First-principles data

Formula; Case; Method; Remark; q_Bader of the reacting Si atom at the transition state [e]; q_Bader of the reacting O atom at the transition state [e]; q_Bader of the reacting Ti atom at the transition state [e]; q_Bader of the reacting Cl atom at the transition state [e]
a-SiO2 with a surface OH coverage of 4.1 per nm²; "reaction [C2H3O2]* + TiCl4 → Cl* + [C2H3O2]TiCl3 at a full inhibitor layer of acetic acid (bound by AcOH + OH* → C2H3O2* + H2O; 3.4 per nm²), in-plane cell area 1.45 nm²"; r2SCAN+rVV10; "an unconfirmed saddle; one patch of a glass that a learned potential made; the slab has a lower form"; 3.30; -1.32; 2.13; -0.61